We ran rev-vdW-DF2 on the band of the bend of OH bonded to Si (the lower in wavenumber of 2 such; one mode per cell) at the reacting site after the step Zn-O-H* + Hf(NMe2)4 → Zn-O-Hf(NMe2)3* + HNMe2 (earlier: ZnMe2 binds at O-H and loses Me as CH4, then H2O replaces the grafted group's Me with OH, releasing CH4) on hydroxylated α-cristobalite SiO2(101) (single silanols, 4.9 OH/nm²) (1.6 nm² cell) (remark: such values missed their lab check in r2SCAN+rVV10; the product may have lower forms) and found that its harmonic frequency ω is 1005 cm-1.